formula	space group	expt.	method	ΔE<sub>f</sub> [eV per atom]
Ti<sub>16</sub>N<sub>17</sub>	P-1	-	r²SCAN+rVV10	-1.99
Sn5Ta4O15	P-3m1	-	r²SCAN	-2.28
perovskite NiNdO<sub>3</sub>	Pnma	-	r²SCAN+U	-2.44
PtLaO	Cmcm	-	r²SCAN	-2.28
LiLa3Mg2Ag3As6	P31m	-	r²SCAN	-1.00
RuV<sub>2</sub>	I4/mmm	-	r²SCAN	-0.38
InAl3N4	Pmn21	-	r²SCAN	-1.23
MoHfB<sub>4</sub>	P6/mmm	-	r²SCAN	-0.66
Zr<sub>9</sub>Cs<sub>4</sub>N<sub>12</sub>	P-3m1	-	r²SCAN+rVV10	-1.55
Al<sub>4</sub>Ni<sub>3</sub>O<sub>9</sub>	C2/m	-	r²SCAN	-2.48
Pt<sub>2</sub>Ru<sub>3</sub>	P6<sub>3</sub>/mmc	-	r²SCAN	-0.01
Ba24LaO25	R-3m	-	r²SCAN	-2.78
Zn<sub>3</sub>Ag<sub>3</sub>Rh<sub>2</sub>	Pmma	-	r²SCAN	-0.23
Zn<sub>2</sub>N<sub>4</sub>	Pna2<sub>1</sub>	-	r²SCAN	0.19
ULiO<sub>3</sub>Br	Imma	-	r²SCAN+D4	-2.73
TiZrZn<sub>2</sub>N<sub>4</sub>	P3m1	-	HSEsol	-1.03
Hg<sub>2</sub>Sc<sub>7</sub>B<sub>12</sub>	P-3m1	-	r²SCAN	-0.80
CdZn3Be4Se8	Pm	-	r²SCAN	-0.85
CaGe	Pnma	-	r²SCAN	-0.75
Zn<sub>7</sub>HgMg<sub>24</sub>O<sub>32</sub>	P4/mmm	-	r²SCAN	-2.55
Ta<sub>4</sub>N<sub>5</sub>	I4/m	-	r²SCAN	-1.27
ordered In<sub>0.8</sub>Al<sub>0.2</sub>As	I-4	-	HSE06	-0.40
WK<sub>3</sub>O<sub>5</sub>	P4/nmm	-	r²SCAN+U	-2.00
FeSiO<sub>3</sub>	P2<sub>1</sub>/c	formation enthalpy = -1195.1 kJ/mol (clinoferrosilite, 298.15 K)	r²SCAN+U	-2.48
ErCuZn2O4	P-3m1	-	r²SCAN	-2.12
Cu<sub>5</sub>CdSi<sub>8</sub>O<sub>24</sub>H<sub>4</sub>	P-1	-	r²SCAN+U+rVV10	-2.16
CaRe9Ru50	Pm	-	r²SCAN	0.00
MoBi<sub>23</sub>SbAs<sub>7</sub>Se<sub>24</sub>	Cm	-	r²SCAN+rVV10	-0.25
GaPbF<sub>7</sub>	Imma	-	r²SCAN	-2.40
fluorite-type Ga<sub>2</sub>Pt	Fm-3m	-	r²SCAN	-0.63
TaAuAgNaO<sub>4</sub>	P2/c	-	HSE06	-1.70
ZrSc<sub>2</sub>N<sub>2</sub>	P-3m1	-	r²SCAN+rVV10	-1.75